Simulation summary

compound & space group & functional & surface energy per unit area [J/m2] \\
\hline
(01-15)-oriented rhombohedral Mg2PdCu3 surface & R-3m & DFT-r2SCAN & 1.39 \\
(1 1 1)-oriented cubic Mn15Ni16Sn surface & Fm-3m & DFT-r2SCAN & 2.04 \\